Simulation summary

Task: estimate the r2SCAN on r2SCAN+rVV10 geometries result for a surface Y atom (bonded to 5 O, and to Cl of the adsorbate; 0.8 Å below the adsorbate-free surface's top heavy atom; one of 3 alike) beside reacted MoO2Cl2 (split into ClMoO2 (on O and Y) and Cl (on Y)) on clean Y2O3(111) (bixbyite, space group Ia-3) (areal coverage of 0.52 per square nanometer) (remark: other products may be lower).
Answer: ground-state Bader charge of Y 2.18 e, Bader charge of Y with the core hole (hole charge included) 2.50 e and initial-state ΔBE(Y 3d5/2) range across like atoms (max − min) 0.30 eV

Q: What does r2SCAN+rVV10 give for one Y atom on free-standing graphene with a four-atom hole (one C and its three neighbours) whose 6 rim atoms each carry one H (where it lands)?
A: The Bader charge of Y is 1.52 e, the Hirshfeld atomic spin moment, Y is 0.70 Bohr magnetons, the net magnetic moment (spin) is 1 Bohr magnetons, the closest Y–H distance is 2.28 Å and the closest Y–C distance is 2.53 Å.